Simulation summary

the first transition state in the aqueous cleavage of the Mo-O bond of MoO2(OH)-OMoO2OH (a cluster model of MoO3) by HF2⁻ with NH4⁺ (3 further explicit waters, etchant at 1 mol/L, its parts already together, a path on which the metal first binds the new group; at this point: Mo-F forms and H transfer) was studied in B3LYP-D4/C-PCM, where its Mo-O distance (bond to the leaving group) equals 1.877 Å, its magnitude of the imaginary frequency equals 63 cm-1, its Mo-F distance (forming bond) equals 2.667 Å and its angle between the forming bond and the bond to the leaving group equals 73 degrees.